Simulation summary

HfZr2Pd in P4/mmm
functional: DFT-r2SCAN
ΔE_f: -0.4 eV per atom

Ti4ZnSiC2 in P-6m2
functional: vdW-DF-C09
remark: doubtful: it includes the strain energy of another functional's geometry
ΔE_f: -0.8 eV per atom